Simulation summary

r2SCAN+rVV10 predicts that a surface O atom (bonded to H and Si, and to Ta of the adsorbate; level with the adsorbate-free surface's top heavy atom) beside the adsorbed product of the step O-TaCl4* + AlMe3 → O-TaMeCl3* + AlMe2Cl (earlier: TaCl5 binds at O-H and loses Cl as HCl) on α-cristobalite SiO2 (101) with silanol number αOH = 4.9 nm⁻² (single silanols) (coverage 0.61 per nm²) (remark: the product may have lower forms) has a d(O–H) of 0.97 angstrom, a d(O–Si) of 1.66 angstrom and a r(O_surf–Ta_ads) of 2.53 angstrom.

r2SCAN+rVV10 predicts that an O atom (bonded to H and C, and to Al of the surface) of intact adsorbed EtOH on non-crystalline Al2O3 carrying 7.2 fluorine atoms per nm² of surface (coverage 0.90 per nm²) (remark: one small patch, and a learned potential made the glass; the surface is metastable, as it has a lower form) has a d(O–H) of 0.96 angstrom, a d(O–C) of 1.48 angstrom, a distance from adsorbate O to the bonded surface Al atom of 1.91 angstrom and a height above the topmost non-hydrogen atom of the adsorbate-free surface of 0.1 angstrom.